Computed values

[r²SCAN+SOC] La3CoAl2O9 (P-3m1): valence spin splitting = 0.00 meV, valence spin splitting coefficient α = 0.00 eV Å, conduction spin splitting = 0.00 meV, conduction spin splitting coefficient α = 0.00 eV Å
[r²SCAN+SOC] Mg3Al14O24 (Cm): valence spin splitting = 0.00 meV, conduction spin splitting = 0.00 meV
[r²SCAN+SOC] Lu(OH)2Cl (Pnma): valence spin splitting = 0.00 meV, valence spin splitting coefficient α = 0.00 eV Å, conduction spin splitting = 0.00 meV, conduction spin splitting coefficient α = 0.00 eV Å
[r²SCAN+SOC] Ge19P4Br4 (P-43n): valence spin splitting = 53 meV, conduction spin splitting = 0.00 meV
[r²SCAN+SOC] Sr3PbH2 (Cmcm): valence spin splitting = 0.00 meV, valence spin splitting coefficient α = 0.00 eV Å, conduction spin splitting = 0.00 meV, conduction spin splitting coefficient α = 0.00 eV Å
[r²SCAN+SOC] (H3S)(BF4) (P-1): valence spin splitting = 0.00 meV, valence spin splitting coefficient α = 0.00 eV Å, conduction spin splitting = 0.00 meV, conduction spin splitting coefficient α = 0.00 eV Å
[r²SCAN+SOC] HgTc2O8 (P-3m1): valence spin splitting = 0.00 meV, valence spin splitting coefficient α = 0.00 eV Å, conduction spin splitting = 0.00 meV, conduction spin splitting coefficient α = 0.00 eV Å
[r²SCAN+SOC] Ba3B2Se6 (C2/m): valence spin splitting = 0.00 meV, valence spin splitting coefficient α = 0.00 eV Å, conduction spin splitting = 0.00 meV, conduction spin splitting coefficient α = 0.00 eV Å
[r²SCAN+SOC] Sr2Ti4O9F2 (C2/m): valence spin splitting = 0.00 meV, valence spin splitting coefficient α = 0.00 eV Å, conduction spin splitting = 0.00 meV, conduction spin splitting coefficient α = 0.00 eV Å
[r²SCAN+SOC] C14H34N12O12S4 (P-1): valence spin splitting = 0.00 meV, valence spin splitting coefficient α = 0.00 eV Å, conduction spin splitting = 0.00 meV, conduction spin splitting coefficient α = 0.00 eV Å
[r²SCAN+SOC] Rb2KTlBr4 (P2/m): valence spin splitting = 0.00 meV, valence spin splitting coefficient α = 0.00 eV Å, conduction spin splitting = 0.00 meV, conduction spin splitting coefficient α = 0.00 eV Å
[r²SCAN+SOC] Rb2ZrSe3 (Cmcm): valence spin splitting = 0.00 meV, valence spin splitting coefficient α = 0.00 eV Å, conduction spin splitting = 0.00 meV, conduction spin splitting coefficient α = 0.00 eV Å
[r²SCAN+SOC] Ca2MgI6 (P-31m): valence spin splitting = 0.00 meV, valence spin splitting coefficient α = 0.00 eV Å, conduction spin splitting = 0.00 meV, conduction spin splitting coefficient α = 0.00 eV Å
[r²SCAN+SOC] AgPdSbS3 (P212121): valence spin splitting = 17 meV, conduction spin splitting = 5 meV
[r²SCAN+SOC] CaPtH2F8 (C2/m): valence spin splitting = 0.00 meV, valence spin splitting coefficient α = 0.00 eV Å, conduction spin splitting = 0.00 meV, conduction spin splitting coefficient α = 0.00 eV Å
[r²SCAN+SOC] GaNbF6 (R-3): valence spin splitting = 0.00 meV, valence spin splitting coefficient α = 0.00 eV Å, conduction spin splitting = 0.00 meV, conduction spin splitting coefficient α = 0.00 eV Å
[r²SCAN+SOC] Ti2O(PO4)2·H2O (P21): valence spin splitting = 0.00 meV, conduction spin splitting = 16 meV, conduction spin splitting coefficient α = 0.12 eV Å
[r²SCAN+SOC] NaNiPS4 (I4/mcm): valence spin splitting = 0.00 meV, valence spin splitting coefficient α = 0.00 eV Å, conduction spin splitting = 0.00 meV, conduction spin splitting coefficient α = 0.00 eV Å
[r²SCAN+SOC] K2PaSbO6 (P4/mmm): valence spin splitting = 0.00 meV, valence spin splitting coefficient α = 0.00 eV Å, conduction spin splitting = 0.00 meV, conduction spin splitting coefficient α = 0.00 eV Å
[r²SCAN+SOC] ordered CsSe0.5S0.5 (P21/c): valence spin splitting = 0.00 meV, valence spin splitting coefficient α = 0.00 eV Å, conduction spin splitting = 0.00 meV, conduction spin splitting coefficient α = 0.00 eV Å
[r²SCAN+SOC] K2SrPa2O7 (I4/mmm): valence spin splitting = 0.00 meV, valence spin splitting coefficient α = 0.00 eV Å, conduction spin splitting = 0.00 meV, conduction spin splitting coefficient α = 0.00 eV Å
[r²SCAN+SOC] C15H15NO6S (P-1): valence spin splitting = 0.00 meV, valence spin splitting coefficient α = 0.00 eV Å, conduction spin splitting = 0.00 meV, conduction spin splitting coefficient α = 0.00 eV Å
[r²SCAN+SOC] SrH4P2O6 (P-1): valence spin splitting = 0.00 meV, valence spin splitting coefficient α = 0.00 eV Å, conduction spin splitting = 0.00 meV, conduction spin splitting coefficient α = 0.00 eV Å
[r²SCAN+SOC] CdSb (Pbca): valence spin splitting = 0.00 meV, valence spin splitting coefficient α = 0.00 eV Å, conduction spin splitting = 0.00 meV, conduction spin splitting coefficient α = 0.00 eV Å
[r²SCAN+SOC] Cu3VTe3Se (R3m): valence spin splitting = 9 meV, valence spin splitting coefficient α = 0.29 eV Å, conduction spin splitting = 0.00 meV
[r²SCAN+SOC] BaSc2Ge3O10 (P21/m): valence spin splitting = 0.00 meV, valence spin splitting coefficient α = 0.00 eV Å, conduction spin splitting = 0.00 meV, conduction spin splitting coefficient α = 0.00 eV Å
[r²SCAN+SOC] Ca2Hf3O8 (C2/m): valence spin splitting = 0.00 meV, valence spin splitting coefficient α = 0.00 eV Å, conduction spin splitting = 0.00 meV, conduction spin splitting coefficient α = 0.00 eV Å
[r²SCAN+SOC] C14H12N4O3S (P21): valence spin splitting = 0.00 meV, conduction spin splitting = 0.00 meV
[r²SCAN+SOC] C8H12Cl6N6O2Sn (P-1): valence spin splitting = 0.00 meV, valence spin splitting coefficient α = 0.00 eV Å, conduction spin splitting = 0.00 meV, conduction spin splitting coefficient α = 0.00 eV Å
[r²SCAN+SOC] C7H6N2O5 (Cc): valence spin splitting = 0.00 meV, conduction spin splitting = 0.00 meV
[r²SCAN+SOC] K2Li(NH2)3 (P42/m): valence spin splitting = 0.00 meV, valence spin splitting coefficient α = 0.00 eV Å, conduction spin splitting = 0.00 meV, conduction spin splitting coefficient α = 0.00 eV Å
[r²SCAN+SOC] Li3PaO4 (I4/mmm): valence spin splitting = 0.00 meV, valence spin splitting coefficient α = 0.00 eV Å, conduction spin splitting = 0.00 meV, conduction spin splitting coefficient α = 0.00 eV Å